{"formula": "monoclinic HfO2", "case": "N–vacancy complex (N_O–v_O), on the O site with 3 Hf neighbours at a mean 2.08 Å and the O site with 3 Hf neighbours at a mean 2.08 Å, net spin 0 μB at charge +3 and 1 μB at charge +2, in a metastable form at charge +2", "xc": "HISS", "remark": "one charge is never the lowest (negative U); such values missed their lab check", "vertical emission energy for radiative electron capture at charge state +3 [eV]": 0.95, "vertical excitation energy from the defect level to the CBM, initial charge state +2 [eV]": 3.57}
{"formula": "HfZrO4", "sg": "Pc", "case": "substitutional Au impurity at the Hf site (Au_Hf), net spin 0 μB at charge -1 and 1 μB at charge -2", "xc": "DFT-HSE06", "remark": "such energies were too low in their lab check", "vertical emission energy for radiative electron capture at charge state -1 [eV]": 1.31, "vertical excitation energy from the defect level to the CBM, initial charge state -2 [eV]": 3.90}
{"formula": "monoclinic ZrO2", "sg": "P21/c", "case": "substitutional Pd impurity at the Zr site (Pd_Zr), net spin 2 μB at charge +2 and 1 μB at charge +1, in a metastable form at charge +2", "xc": "HISS", "remark": "the same atoms are lower as another defect; such values missed their lab check", "vertical emission energy for radiative electron capture at charge state +2 [eV]": 3.95}
{"formula": "rutile GeO2", "sg": "P42/mnm", "case": "substitutional Ag impurity at the Ge site (Ag_Ge), net spin 0 μB at charge +1 and 1 μB at charge 0, in a metastable form at charge +1", "xc": "DD-r²SCAN", "remark": "such values missed their lab check", "vertical emission energy for radiative electron capture at charge state +1 [eV]": 2.82, "vertical excitation energy from the defect level to the CBM, initial charge state 0 [eV]": 4.70, "vertical photoluminescence energy for hole capture at charge 0 [eV]": 0.30, "vertical absorption energy for exciting a valence band electron to the defect at charge +1 [eV]": 2.18}